Calculated properties

gas-phase bond fission of GeFI3 yielding GeI3 + F by CCSD(T)//ωB97X-D3(BJ) (remark: not checked against measurements) → bond dissociation energy at 0 K 4.86 eV
polar o-HfO2 with 6.25% of the cations replaced by Yb and 1.56% of the O sites left vacant as compensation, stress-free, one quasi-random Hf30Yb2O63 cell, uniform polarization reversal with oxygen crossing the cation planes, through Pbcm by r2SCAN+rVV10 (remark: not checked against measurements) → switching barrier 167.1 meV per formula unit, energy of the reversed state relative to the start, with the dopants left in place 2.6 meV per formula unit, spontaneous polarization (half the charge switched along c) 67.2 μC/cm²
amorphous Ga2O3, O atom (neighbours Ga at 1.88 Å (which has 5 O), Ga at 1.91 Å (5 O), Ga at 1.99 Å (5 O)), defect-free, quenched sample 1, 1 eV broadening, energy scale calibrated to ZnO's measured peak by r2SCAN with half a core hole (remark: not checked against measurements; a learned potential made the glass) → peak cross-section of the O K-edge absorption (1st of 3 peaks) 0.96 Mb, peak cross-section of the O K-edge absorption (2nd of 3 peaks) 0.79 Mb, peak cross-section of the O K-edge absorption (3rd of 3 peaks) 1.19 Mb
hydroxylated rutile SnO2(110) with terminal OH at 4.7 nm⁻² and bridging OH at 4.7 nm⁻², reaction O-H* + GaEt3 → O-GaEt2* + C2H6 (first ligand exchange), 1.29 nm² cell by r2SCAN+rVV10 (remark: other bonds change too; sensitive to the slab's thickness) → Bader charge of the reacting H atom at the transition state 0.51 e, Bader charge of the reacting Ga atom at the transition state 1.41 e, Bader charge of the reacting C atom at the transition state -0.42 e
Ir(111) with a quarter monolayer of O adsorbed at fcc hollows in a (2×2) pattern, O atom (bonded to H and C, and to Ir of the surface; donating an H bond to O) of intact adsorbed EtOH, coverage 0.98 per nm² by r2SCAN ΔSCF on r2SCAN+rVV10 geometries → core-level O 1s binding energy (from the Fermi level, calibrated to one measured line) 532.67 eV
α-quartz silica (No. 154), nitrogen-carbon pair (N_O–C_Si), charge 0, spin 1/2, about C1 symmetry, nucleus: Si with 4 O at 1.61 to 1.64 Å, 3.62 Å from the atom with the most spin by r2SCAN on HSE06 geometries (remark: the isotropic part lacks core polarization) → isotropic ²⁹Si hyperfine coupling a -2.20 MHz, axial ²⁹Si hyperfine coupling b (A∥ = a + 2b) -0.74 MHz
non-crystalline Hf0.5Zr0.5O2 layer over a non-crystalline SiO2 underlayer, model's 3 O atoms bonded to two Zr and one Si in the amorphous SiO2 in a stack by PBEsol on HSE06 geometries (remark: atoms' shifts narrowly missed their lab check; one small model of the interface; includes this model's interface dipole) → mean initial-state O 1s binding-energy shift (relative to the mean line inside the amorphous Hf0.5Zr0.5O2) 0.33 eV, lowest initial-state O 1s binding-energy shift (relative to the mean line inside the amorphous Hf0.5Zr0.5O2) 0.04 eV, highest initial-state O 1s binding-energy shift (relative to the mean line inside the amorphous Hf0.5Zr0.5O2) 0.62 eV
LaF3(0001) surface, ligand transfer F* + Hacac → acac* + HF, which hands acac to a top La atom (originally bonded to 9 F), 1.33 nm² cell by transition-state theory on r2SCAN+rVV10 (remark: this method missed its lab check on barriers; a higher saddle may lie on the way; a lower path may exist; other bonds change too; the products lie above the transition state) → log10 of the rate of crossing the barrier in s⁻¹ (from the gas at 1 Torr, per free site, 250 °C) 2.2, log10 of the rate of crossing the barrier in s⁻¹ (from the gas at 1 Torr, per free site, 350 °C) 1.9, log10 of the rate constant of crossing the barrier in s⁻¹ (from the adsorbed state, 150 °C) 1.6, log10 of the rate constant of crossing the barrier in s⁻¹ (from the adsorbed state, 250 °C) 3.9, log10 of the rate constant of crossing the barrier in s⁻¹ (from the adsorbed state, 350 °C) 5.5
W(C2H4)Cl4* → WCl4* + C2H4* on W(110) by RPBE//rev-vdW-DF2 → activation barrier from the adsorbed reactant 0.53 eV
pristine (-111) facet of m-ZrO2, C atom (in C5H7O2; bonded to O and 2 C; one of 2 alike) of reacted acetylacetone (enol) (split into C5H7O2 (on Zr) and H (on O)), coverage 0.75 per nm² by PBEsol ΔSCF on r2SCAN+rVV10 geometries (remark: its lab check passed, but had no case like this; other products may be lower) → core-level C 1s binding energy (from the vacuum level of the adsorbate-free surface, calibrated to one measured line) 292.10 eV
hydroxylated wurtzite ZnO(10-10) with 3.0 terminal OH, 3.0 bridging OH and 3.0 H2O per nm², with TiCl4 adsorbed, coverage 0.75 per nm², intact by ωB97M-V//r2SCAN+rVV10 (remark: not checked against measurements; partly dissociated, with a bond stretched by over 18%; a bond of the surface opens) → adsorption energy (negative if bound) -2.19 eV
the reaction MoO2F2* + Si* → MoO2F* + SiF* on Mo(110) by rev-vdW-DF2 (remark: this method puts whole depositions too far uphill) → reaction energy (each species adsorbed separately) -0.48 eV
bare RuAl(110), surface Ru atom (bonded to 6 Al and 4 Ru, and to C and Al of the adsorbate; 0.2 Å above the adsorbate-free surface's top heavy atom) beside intact adsorbed AlMe2Cl, coverage 1.00 per nm² by RPBE ΔSCF on r2SCAN+rVV10 geometries (remark: its lab check passed, but had no case like this; at best metastable, as a reacted form is lower) → core-level Ru 3d5/2 binding-energy shift (relative to the substrate's own line) 0.23 eV
a-InGaZnO (In:Ga:Zn = 2:1:1), In atom (bonded to 6 O; 3.15 Å from the defect) at interstitial H (charge -1; as H on metal; nearest metals Zn at 1.7 Å, In at 2.0 Å, Ga at 2.7 Å, In at 3.2 Å and In at 3.3 Å) by r2SCAN meta-GGA (remark: not checked against measurements; a learned potential made the glass; usually not the lowest form at this charge; without the cell's charged background, about 0.2 eV higher per unit of positive charge; with the core hole its sign may differ) → initial-state In 1s binding-energy shift (relative to its element's mean in the defect-free film) -0.38 eV, initial-state In 1s binding-energy shift (relative to the same atom without the defect) 0.04 eV
free-standing HfO2 slab (parent phase: polar orthorhombic Pca21, orientation: (101), cation layers: 8), polar axis c, 1×2 cell, with 1 × (O²⁻ added on the positive face and O²⁻ taken off on the negative face) per 73 Å² cell by r2SCAN+rVV10 (remark: not checked against measurements) → mean bond length of O bound to 2 cations (at the polarization's negative face) 2.02 Å, mean Bader charge of O bound to 2 cations (at the polarization's negative face) -1.28 e, mean bond length of O bound to 3 cations (at the polarization's negative face) 2.12 Å, mean Bader charge of O bound to 3 cations (at the polarization's negative face) -1.31 e
gas-phase dissociation ZnMe(CH2SiMe3) → Zn(CH2SiMe3) + CH3 by PBE0-D3(BJ)//ωB97X-D3(BJ) (remark: not checked against measurements) → bond dissociation energy at 0 K 3.04 eV
the gas-phase dissociation GaH(NMe2)2 → Ga(NMe2)2 + H by ωB97M-V//ωB97X-D3(BJ) (remark: not checked against measurements) → bond dissociation energy at 0 K 3.50 eV
single N-for-O substitution in an amorphous InGaZnO4 model obtained by cooling at 270 K ps⁻¹, at an O site originally bonded to Ga at 1.88 Å, In at 2.08 Å, Zn at 2.28 Å, In at 2.36 Å, Fermi level at the conduction band minimum, against ½N2 and ½O2 by HSE06 hybrid DFT (remark: a learned potential made the glass; not checked against measurements, and a related check on crystals missed; one site in one model) → formation energy (charge -1) 3.55 eV
beta-silicon nitride, oxygen-carbon pair (O_N–C_Si), charge 0, spin 1/2, on the N site with 3 Si at a mean 1.73 Å, about Cs symmetry, nucleus: Si with 4 N at 1.72 to 1.76 Å, 2.72 Å from the atom with the most spin, mean of 2 alike by PBEsol on HSE06 geometries → net spin on the atom (in its Voronoi cell) 0.013 electrons
Mo/Si-terminated A15 Mo3Si(100) with one adsorbed C atom per cell, 95 Å² surface cell by r2SCAN meta-GGA (remark: not checked against measurements) → fraction of reflected electrons that keep their in-plane wavevector 0.58, fraction of electrons reflected into another band 0.51
gas-phase dissociative ionization e⁻ + FeCp(SiH3)(CO)2 → FeCp(CO)2⁺ + SiH3 + 2 e⁻ by ωB97M-V//ωB97X-D3(BJ) (remark: not checked against measurements; the double hybrid and the other functionals disagree) → thermochemical threshold energy at 0 K 9.32 eV
the reaction Rh(CH2CHCCH2)* → Rh* + CH2CHCCH2* on Rh(211) by r2SCAN+rVV10//rev-vdW-DF2 (remark: the same calculation in rev-vdW-DF2 missed its lab check; the slab's lower magnetic state isn't used) → activation barrier from the adsorbed reactant 0.37 eV
gaseous HfBr(NMe2), name: bromo(dimethylamido)hafnium by binary-encounter-Bethe (BEB) theory on Hartree-Fock orbitals with an ωB97M-V threshold (remark: not checked against measurements; Hartree-Fock's electronic state may differ from DFT's; the spin-orbit correction may lower a closed shell slightly too much) → total electron-impact ionization cross section at 50 eV 16.3 Å², total electron-impact ionization cross section at 70 eV 16.7 Å², total electron-impact ionization cross section at 100 eV 15.8 Å², total electron-impact ionization cross section at 200 eV 12.2 Å², total electron-impact ionization cross section at 500 eV 7.00 Å², total electron-impact ionization cross section at 1000 eV 4.21 Å²
clean platinum (111) surface, reaction Hf(NMe2)4 → C8H23HfN4* + H* (by C-H scission; Hf(NMe2)4 = tetrakis(dimethylamido)hafnium) at a full inhibitor layer of 3-hexyne (bound by hexyne → C6H9* + ½ H2; 3.0 per nm²), less one molecule per cell,, 1.67 nm² cell by r2SCAN+rVV10 → Bader charge of the reacting C atom at the transition state 0.60 e, Bader charge of the reacting H atom at the transition state -0.04 e
rutile titanium dioxide, carbon on the titanium site by HSE06 hybrid DFT → distance from the C atom to its nearest neighbour, O (charge +4) 1.29 Å, displacement of the C atom from the lattice site (charge +4) 1.14 Å, distance from the C atom to its nearest neighbour, O (charge 0) 1.28 Å, displacement of the C atom from the lattice site (charge 0) 1.13 Å
Al interstitial in a-Al2SiO5, charge 0, mean over cells' lowest sites by DD-PBE0 on r2SCAN geometries (remark: not checked against measurements; a learned potential made the glass) → solution energy (against a free Al atom) -1.84 eV
diffusion of the Mo vacancy along the coincidence interface of tetragonal MoSi2(110) with Si-terminated 3C-SiC(111), matched at 4:9 surface cells, rotated by 0.1°, SiC strained by -2% and -2.3% by RPBE (remark: the same calculation in r2SCAN missed its lab check; an idealized interface; may depend on the cell's width) → migration barrier (along [-111]) 3.45 eV, migration barrier (in the plane, perpendicular to [-111]) 3.67 eV, migration barrier in the easiest direction minus the bulk's -1.88 eV, migration barrier in the easiest direction minus the bulk's, plus the segregation energy -3.26 eV
non-crystalline Ga-Zn oxide of metal composition Ga:Zn = 1:5, O atom (bonded to 1 Ga and 2 Zn at 1.81 to 1.93 Å), defect-free, quenched sample 1 by HSE06 on r2SCAN geometries (remark: such values missed their lab check; a learned potential made the glass) → quadrupole coupling C_Q of ¹⁷O 4.07 MHz
dissociation of an adsorbed C6 chain into 2 adsorbed CCC fragments on the Si-terminated NiSi2(111) surface, chain-C6: a chain of bare carbon atoms by harmonic transition-state theory on r2SCAN+rVV10//rev-vdW-DF2 (remark: the same calculation in rev-vdW-DF2 missed its lab check on barriers; the surface itself rearranges; a much lower path may exist) → log10 of the forward rate constant in s⁻¹ (200 °C) -8.1, log10 of the forward rate constant in s⁻¹ (300 °C) -4.0, log10 of the forward rate constant in s⁻¹ (400 °C) -1.2
a-InGaZnO (In:Ga:Zn = 1:2:1), O atom (neighbours Ga at 1.86 Å (which has 4 O), In at 2.13 Å (5 O), In at 2.23 Å (5 O), In at 2.31 Å (6 O); 2.62 Å from the defect) at an O vacancy (charge +2; the missing O was bonded to 1 In and 2 Ga; nearest metals Ga at 2.0 Å, In at 2.4 Å, Ga at 2.6 Å, Zn at 2.6 Å and In at 3.2 Å) by HSE06 on r2SCAN geometries (remark: such values missed their lab check; a learned potential made the glass; includes a lasting rearrangement of the glass) → quadrupole coupling C_Q of ¹⁷O 2.09 MHz, field-gradient asymmetry η 0.80
MgO (Fm-3m), in shear on (110) along [001], other stresses relaxed by r2SCAN meta-GGA → stiffness of the softest long-wavelength acoustic wave (at 21% shear strain) 47.5 GPa, stiffness of the softest long-wavelength acoustic wave (at 28% shear strain) 17.0 GPa
one Ar atom on free-standing pristine monolayer InSe by r2SCAN+rVV10 → zero-point correction to the energy relative to the free gas (at the transition state for passing through) 0.037 eV